Simulation summary

A Zn atom (bonded to 5 O; 2.85 Å from the defect) at interstitial H (charge -1; as a hydroxyl; nearest metals Zn at 2.5 Å, Zn at 2.8 Å, In at 2.8 Å, In at 2.8 Å and Zn at 2.8 Å) in amorphous indium gallium zinc oxide with an atomic ratio of In:Ga:Zn = 5:1:3 was studied in HSE06 on r2SCAN geometries (remark: such values missed their lab check; a learned potential made the glass; it may ionize in a larger cell; metals trap two of the electrons, and in HSE06 such forms are almost never as stable as charge +1; includes a lasting rearrangement of the glass), where its quadrupole coupling C_Q of ⁶⁷Zn equals 17.6 MHz. A Zn atom (bonded to 4 O at 1.96 to 2.05 Å) in amorphous In-Ga-Zn oxide (In:Ga:Zn = 5:1:6) (defect-free, quenched sample 7) was studied in r2SCAN (remark: such values missed their lab check; a learned potential made the glass), where its quadrupole coupling C_Q of ⁶⁷Zn equals 23.1 MHz and its field-gradient asymmetry η equals 0.37. A Zn atom (bonded to 4 O at 1.99 to 2.01 Å) in amorphous In-Ga-Zn oxide (In:Ga:Zn = 1:1:4) (defect-free, quenched sample 5) was studied in r2SCAN (remark: such values missed their lab check; a learned potential made the glass), where its quadrupole coupling C_Q of ⁶⁷Zn equals -15.3 MHz and its field-gradient asymmetry η equals 0.88. Within HSE06 on r2SCAN geometries, a Zn atom (bonded to 4 O at 1.90 to 2.18 Å) in gallium zinc oxide (amorphous, 1 Ga per 1 Zn) (quenched sample no. 4, free of defects) (remark: such values missed their lab check; a learned potential made the glass) is found to have a quadrupole coupling C_Q of ⁶⁷Zn of -35.2 MHz. A Zn atom (bonded to 4 O; 2.36 Å from the defect) at interstitial H (charge +1; as a hydroxyl; nearest metals Ga at 2.3 Å, Zn at 2.4 Å, Zn at 2.4 Å, Ga at 2.7 Å and Zn at 2.7 Å) in amorphous In-Ga-Zn oxide (In:Ga:Zn = 1:3:2) was studied in HSE06 on r2SCAN geometries (remark: such values missed their lab check; a learned potential made the glass), where its quadrupole coupling C_Q of ⁶⁷Zn equals 21.3 MHz. A Zn atom (bonded to 4 O at 1.92 to 2.05 Å) in gallium zinc oxide (amorphous, 2 Ga per 1 Zn) (quenched sample no. 4, free of defects) was studied in r2SCAN (remark: such values missed their lab check; a learned potential made the glass), where its quadrupole coupling C_Q of ⁶⁷Zn equals -10.4 MHz and its field-gradient asymmetry η equals 0.69. A Zn atom (bonded to 4 O; 3.62 Å from the defect) at an O vacancy holding one H (charge +1; as H on metal; the missing O was bonded to 3 Ga and 1 Zn; nearest metals Ga at 1.7 Å, Ga at 2.1 Å, Ga at 2.3 Å, Zn at 2.8 Å and Ga at 3.5 Å) in amorphous Ga-Zn oxide (Ga:Zn = 5:1) was studied in HSE06 on r2SCAN geometries (remark: such values missed their lab check; a learned potential made the glass), where its quadrupole coupling C_Q of ⁶⁷Zn equals -15.4 MHz. Within r2SCAN, a Zn atom (bonded to 4 O; 3.96 Å from the defect) (the higher in coupling of 2 such) at an O vacancy (charge +2; the missing O was bonded to 1 Ga and 3 Zn; nearest metals Zn at 2.3 Å, Zn at 2.4 Å, Zn at 2.5 Å, Ga at 3.1 Å and Zn at 3.4 Å) in gallium zinc oxide (amorphous, 1 Ga per 5 Zn) (remark: such values missed their lab check; a learned potential made the glass; includes a lasting rearrangement of the glass) is found to have a quadrupole coupling C_Q of ⁶⁷Zn of 30.6 MHz and a field-gradient asymmetry η of 0.25. Within LAK on r2SCAN geometries, a Zn atom (bonded to 4 O; to 5 O without the defect; 2.42 Å from the defect) at an O vacancy (charge 0; the missing O was bonded to 4 Zn; nearest metals Zn at 1.7 Å, Zn at 1.7 Å, Zn at 1.8 Å, Zn at 2.4 Å and Zn at 3.2 Å) in indium zinc oxide (amorphous, 1 In per 5 Zn) (remark: such values missed their lab check; a learned potential made the glass) is found to have a quadrupole coupling C_Q of ⁶⁷Zn of 41.7 MHz. Within LAK on r2SCAN geometries, a Zn atom (bonded to 4 O and 1 H; to 6 O without the defect; 1.92 Å from the defect) at an O vacancy holding one H (charge -1; as H on metal; the missing O was bonded to 1 In and 3 Zn; nearest metals Zn at 1.7 Å, Zn at 1.9 Å, In at 2.0 Å, Zn at 2.1 Å and Zn at 3.3 Å) in amorphous indium gallium zinc oxide with an atomic ratio of In:Ga:Zn = 3:1:2 (remark: such values missed their lab check; a learned potential made the glass; it may ionize in a larger cell; metals trap two of the electrons, and in HSE06 such forms are almost never as stable as charge +1) is found to have a quadrupole coupling C_Q of ⁶⁷Zn of 24.6 MHz. Within r2SCAN, a Zn atom (bonded to 4 O at 1.94 to 2.00 Å) in indium zinc oxide (amorphous, 2 In per 1 Zn) (quenched sample no. 7, free of defects) (remark: such values missed their lab check; a learned potential made the glass; the sign means little, as η is near 1) is found to have a quadrupole coupling C_Q of ⁶⁷Zn of 16.0 MHz and a field-gradient asymmetry η of 0.92. Within r2SCAN, a Zn atom (bonded to 4 O; 3.66 Å from the defect) at an O vacancy with one H 4.2 Å away (charge -1; as H on metal; the missing O was bonded to 2 In and 2 Zn; the metals nearest to the vacant site are In at 1.6 Å, Zn at 2.0 Å, Zn at 2.5 Å, In at 3.1 Å and Zn at 3.3 Å) in indium zinc oxide (amorphous, 1 In per 2 Zn) (remark: such values missed their lab check; a learned potential made the glass; it may ionize in a larger cell; metals trap two of the electrons, and in HSE06 such forms are almost never as stable as charge +1; the sign means little, as η is near 1) is found to have a quadrupole coupling C_Q of ⁶⁷Zn of 21.8 MHz and a field-gradient asymmetry η of 0.99. Within r2SCAN, a Zn atom (bonded to 4 O; 3.45 Å from the defect) at an O vacancy holding one H (charge -1; as H on metal; the missing O was bonded to 1 Ga and 3 Zn; nearest metals Ga at 1.8 Å, Zn at 2.0 Å, Zn at 2.0 Å, Zn at 2.6 Å and In at 3.3 Å) in amorphous indium gallium zinc oxide with an atomic ratio of In:Ga:Zn = 1:3:6 (remark: such values missed their lab check; a learned potential made the glass; it may ionize in a larger cell; metals trap two of the electrons, and in HSE06 such forms are almost never as stable as charge +1) is found to have a quadrupole coupling C_Q of ⁶⁷Zn of 23.0 MHz and a field-gradient asymmetry η of 0.50. Within r2SCAN, a Zn atom (bonded to 4 O; 3.74 Å from the defect) at an O vacancy (charge +2; the missing O was bonded to 1 In and 2 Zn; nearest metals Zn at 2.0 Å, In at 2.1 Å, Zn at 2.4 Å, Zn at 3.4 Å and Zn at 3.4 Å) in indium zinc oxide (amorphous, 1 In per 1 Zn) (remark: such values missed their lab check; a learned potential made the glass; includes a lasting rearrangement of the glass) is found to have a quadrupole coupling C_Q of ⁶⁷Zn of 23.7 MHz and a field-gradient asymmetry η of 0.76. A Zn atom (bonded to 4 O; 2.36 Å from the defect) at interstitial H (charge -1; as a hydroxyl; nearest metals Zn at 2.4 Å, Zn at 2.9 Å, In at 2.9 Å, Zn at 2.9 Å and In at 3.0 Å) in indium zinc oxide (amorphous, 1 In per 3 Zn) was studied in LAK on r2SCAN geometries (remark: such values missed their lab check; a learned potential made the glass; it may ionize in a larger cell; metals trap two of the electrons, and in HSE06 such forms are almost never as stable as charge +1; includes a lasting rearrangement of the glass), where its quadrupole coupling C_Q of ⁶⁷Zn equals 14.4 MHz. Within LAK on r2SCAN geometries, a Zn atom (bonded to 4 O; 2.99 Å from the defect) at an O vacancy holding one H (charge -1; as H on metal; the missing O was bonded to 2 In, 1 Ga and 1 Zn; nearest metals In at 1.8 Å, In at 2.2 Å, Ga at 2.4 Å, Zn at 2.8 Å and Zn at 3.4 Å) in amorphous indium gallium zinc oxide with an atomic ratio of In:Ga:Zn = 2:1:3 (remark: such values missed their lab check; a learned potential made the glass; it may ionize in a larger cell; metals trap two of the electrons, and in HSE06 such forms are almost never as stable as charge +1; includes a lasting rearrangement of the glass) is found to have a quadrupole coupling C_Q of ⁶⁷Zn of 24.4 MHz. Within HSE06 on r2SCAN geometries, a Zn atom (bonded to 4 O at 1.93 to 2.02 Å) in amorphous indium gallium zinc oxide with an atomic ratio of In:Ga:Zn = 2:1:1 (quenched sample no. 8, free of defects) (remark: such values missed their lab check; a learned potential made the glass) is found to have a quadrupole coupling C_Q of ⁶⁷Zn of 18.1 MHz. A Zn atom (with a share of the trapped electrons; neighbours O at 1.98, 2.00 and 2.22 Å; nearest metal In at 2.67 Å; 1.42 Å from the defect) at an O vacancy with one H 3.7 Å away (charge -1; as H on metal; the missing O was bonded to 2 Ga and 1 Zn; the metals nearest to the vacant site are Zn at 1.4 Å, In at 1.9 Å, Zn at 2.3 Å, Ga at 3.0 Å and Zn at 3.3 Å) in amorphous In-Ga-Zn oxide (In:Ga:Zn = 1:1:2) was studied in HSE06 on r2SCAN geometries (remark: such values missed their lab check; a learned potential made the glass; metals trap two of the electrons, and in HSE06 such forms are almost never as stable as charge +1), where its quadrupole coupling C_Q of ⁶⁷Zn equals 16.9 MHz and its field-gradient asymmetry η equals 0.61. A Zn atom (bonded to 4 O; 3.63 Å from the defect) at an O vacancy (charge 0; the missing O was bonded to 2 Ga and 1 Zn; nearest metals Zn at 1.5 Å, Ga at 1.9 Å, Ga at 2.4 Å, Zn at 3.2 Å and Zn at 3.4 Å) in gallium zinc oxide (amorphous, 1 Ga per 2 Zn) was studied in LAK on r2SCAN geometries (remark: such values missed their lab check; a learned potential made the glass), where its quadrupole coupling C_Q of ⁶⁷Zn equals -14.7 MHz. Within LAK on r2SCAN geometries, a Zn atom (bonded to 4 O; 3.97 Å from the defect) at an O vacancy with one H 2.3 Å away (charge +1; as H on metal; the missing O was bonded to 1 In, 1 Ga and 2 Zn; the metals nearest to the vacant site are Ga at 2.0 Å, Zn at 2.2 Å, Zn at 2.4 Å, In at 3.0 Å and Ga at 3.1 Å) in InGaZnO₄ in the amorphous phase (remark: such values missed their lab check; a learned potential made the glass; the sign means little, as η is near 1) is found to have a quadrupole coupling C_Q of ⁶⁷Zn of 18.7 MHz. A Zn atom (neighbours O at 1.89, 2.04 and 2.08 Å; H at 1.64 Å; nearest metal In at 2.79 Å; 1.64 Å from the defect) at interstitial H (charge -1; as H on metal; nearest metals Zn at 1.6 Å, In at 2.1 Å, In at 2.6 Å, In at 3.0 Å and In at 3.4 Å) in amorphous In-Ga-Zn oxide (In:Ga:Zn = 2:1:2) was studied in LAK on r2SCAN geometries (remark: such values missed their lab check; a learned potential made the glass; usually not the lowest form at this charge), where its quadrupole coupling C_Q of ⁶⁷Zn equals -21.4 MHz and its field-gradient asymmetry η equals 0.50. Within r2SCAN, a Zn atom (bonded to 4 O; 3.71 Å from the defect) at interstitial H (charge -1; as a hydroxyl; nearest metals In at 2.6 Å, In at 2.7 Å, In at 2.7 Å, In at 3.0 Å and In at 3.1 Å) in indium zinc oxide (amorphous, 5 In per 1 Zn) (remark: such values missed their lab check; a learned potential made the glass; it may ionize in a larger cell; metals trap two of the electrons, and in HSE06 such forms are almost never as stable as charge +1; includes a lasting rearrangement of the glass) is found to have a quadrupole coupling C_Q of ⁶⁷Zn of -14.3 MHz and a field-gradient asymmetry η of 0.89. A Zn atom (bonded to 5 O; 2.54 Å from the defect) at interstitial H (charge +1; as a hydroxyl; nearest metals Ga at 2.4 Å, Zn at 2.5 Å, Ga at 2.8 Å, Zn at 2.9 Å and Ga at 3.1 Å) in amorphous indium gallium zinc oxide with an atomic ratio of In:Ga:Zn = 3:2:1 was studied in LAK on r2SCAN geometries (remark: such values missed their lab check; a learned potential made the glass), where its quadrupole coupling C_Q of ⁶⁷Zn equals -12.2 MHz. Within LAK on r2SCAN geometries, a Zn atom (neighbours O at 1.85, 1.96 and 2.04 Å; H at 1.65 Å; nearest metal Zn at 2.68 Å; 1.65 Å from the defect) at an O vacancy holding one H (charge +1; as H on metal; the missing O was bonded to 1 In, 1 Ga and 2 Zn; nearest metals Zn at 1.9 Å, Zn at 2.0 Å, Ga at 2.1 Å, In at 2.4 Å and In at 3.3 Å) in amorphous In-Ga-Zn oxide (In:Ga:Zn = 2:3:1) (remark: such values missed their lab check; a learned potential made the glass) is found to have a quadrupole coupling C_Q of ⁶⁷Zn of -23.8 MHz and a field-gradient asymmetry η of 0.67.